DFT results

Q: What does PBEsol give for InAl2C (P63/mmc)?
A: The volume per atom is 14.7 Å³/atom.

Q: What does HISS give for Hf3MnPd12 (P4/mmm) (under +3% shear between [001] and [110])?
A: The electronic DOS in a window of about ±0.4 eV centered on the Fermi energy is 0.169 states/eV per atom and the spin polarisation in the vicinity of the Fermi level is 0.56 %.

Q: What does PBEsol give for Li2SrSe2 (P-3m1)?
A: The lowest Γ-point phonon frequency excluding acoustic modes (imaginary reported as negative) is 101.5 1/cm, the mean electronic dielectric constant ε∞ is 4.938, the polarization-averaged long-wavelength refractive index is 2.222 and the optical birefringence (extraordinary minus ordinary) is -0.005.

Task: estimate the PET-OMat-S (machine-learned potential) result for UAgP2 (I4/mmm).
Answer: bulk modulus K 101 GPa

Q: What does HISS give for Fe5Co2Pt (R3m)?
A: The net spin moment is 2.42 Bohr magnetons per atom.

Task: estimate the PBEsol result for Co3Cu (P63/mmc).
Answer: E_form 0.11 eV per atom

Q: What does PBEsol give for NaPdAu3C6N6 (P312) (under 12 GPa)?
A: The volume per atom is 12.9 Å³/atom.

Q: What does SevenNet-0 (machine-learned potential) give for GaAl2P3 (Cc) (+2% uniaxial strain along [100])?
A: The total energy per atom referenced to zero strain is 2.270 meV atom⁻¹ and the σ (uniaxial, tension positive) is 1.803 GPa.

Task: estimate the PBEsol result for Ta4IrMg3 (Pmmm) (remark: doubtful: it relaxed to a cell whose proportions differ from the given one's by over 8%).
Answer: lowest Γ-point phonon frequency excluding acoustic modes (imaginary reported as negative) 55.97 1/cm

Task: estimate the LDA result for Pb2SBr2 (R-3m).
Answer: bulk modulus K 36 GPa

Task: estimate the rev-vdW-DF2 result for V3S2Te4 (P3m1) (magnetic ordering: ferromagnetic).
Answer: E_form -0.47 eV per atom

Task: estimate the LDA result for CrNiSi (Pnma) (spins up-up-down-down) (remark: doubtful: it includes the strain energy of another functional's geometry).
Answer: E − E(FM start) 20.91 meV per Cr atom

Task: estimate the MACE-MPA-0 (machine-learned potential) result for FePdCu2 (I-4m2) (remark: without LO-TO splitting).
Answer: highest Γ-point phonon frequency 224 1/cm

Task: estimate the r2SCAN+D3(BJ) result for BeCdSnO4 (I-4).
Answer: volume per atom 13.3 Å³/atom

Q: What does HSE06 give for Pb2CdS2Se (C2)?
A: The calculated Eg is 1.03 eV.

Q: What does SCAN+rVV10 give for Ba5Ga6 (P-6m2)?
A: The E_form is -0.48 eV per atom.